DFT results

With DFT-PBEsol, we obtain for Ge3Se2O4 [P1] (remark: doubtful: the cell and its end members may not have kept one structure) an energy of mixing from GeO2 and GeSe2 in the P3121 structure of 59.72 meV/atom.
With AM05, we obtain for GeSeO [P3_1] (remark: doubtful: it includes the strain energy of another functional's geometry) an energy of mixing from GeO2 and GeSe2 in the P3121 structure of 76.53 meV/atom.